{"compound": "triclinic In(IO3)2(OH)·H2O", "space_group": "P-1", "method": "r²SCAN+rVV10", "calculated Eg (direct) [eV]": 4.13}